Sc2GaAl3N6 (P3m1), neutral N vacancy (site 3 of 6), 48-atom cell
functional: r2SCAN
mean radial displacement of the defect's first coordination shell (positive outward): 0.030 Å
max. displacement of host atoms: 0.038 Å

CsPbIrH6 (P3m1), neutral Cs vacancy, 72-atom cell
functional: r2SCAN
mean radial displacement of the defect's first coordination shell (positive outward): -0.046 Å
max. displacement of host atoms: 0.880 Å

CdZn5S5Se (Cm), neutral S vacancy (site 5 of 5), 36-atom cell
functional: HSE06
mean radial displacement of the defect's first coordination shell (positive outward): -0.101 Å
max. displacement of host atoms: 0.766 Å

In2Ga4P3Sb3 (P3m1), neutral In vacancy (next to 3 P and 1 Sb), 48-atom cell
functional: r2SCAN
mean radial displacement of the defect's first coordination shell (positive outward): -0.267 Å
max. displacement of host atoms: 0.479 Å

Ti5Ge3 (Fmmm), neutral antisite Ge on the Ti sublattice (14-fold site), 32-atom cell
functional: r2SCAN
mean radial displacement of the defect's first coordination shell (positive outward): 0.026 Å
max. displacement of host atoms: 0.196 Å

Sc4PAsBi2 (P2/m), neutral antisite Bi on the As sublattice, 32-atom cell
functional: r2SCAN
mean radial displacement of the defect's first coordination shell (positive outward): 0.137 Å
max. displacement of host atoms: 0.148 Å

Mg3La3PdAu2 (P31m), neutral Au vacancy, 54-atom cell
functional: r2SCAN
mean radial displacement of the defect's first coordination shell (positive outward): 0.040 Å
max. displacement of host atoms: 0.078 Å

Ta5Cu4Ge4 (P-1), neutral antisite Ta on the Cu sublattice, 26-atom cell
functional: r2SCAN
mean radial displacement of the defect's first coordination shell (positive outward): 0.040 Å
max. displacement of host atoms: 0.120 Å